Simulation summary

When the N–F complex (N_O–F_O) in HfZrO₄ in Pc (polar orthorhombic phase, Hf and Zr in alternate (001) planes, charge +1, spin 1/2, on the O site with 1 Hf and 2 Zr at a mean 2.11 Å and the O site with 2 Hf and 1 Zr at a mean 2.11 Å, about C1 symmetry, nucleus: Zr with 6 O at 2.03 to 2.30 Å and 1 N at 2.22 Å, 2.22 Å from the atom with the most spin) is calculated with HSE (remark: this charge is never the stable one; the isotropic part lacks core polarization), the axial ⁹¹Zr hyperfine coupling b (A∥ = a + 2b) is -0.60 MHz. When Ir on Zr's site in monoclinic ZrO2 in P21/c (charge +2, spin 3/2, about C1 symmetry, nucleus: Zr with 7 O at 2.03 to 2.42 Å, 3.4 Å from the atom with the most spin) is calculated with DD-PBE0 on HSE06 geometries (remark: hardly checked against measurements for such a metal; the isotropic part lacks core polarization), the axial ⁹¹Zr hyperfine coupling b (A∥ = a + 2b) is -0.78 MHz.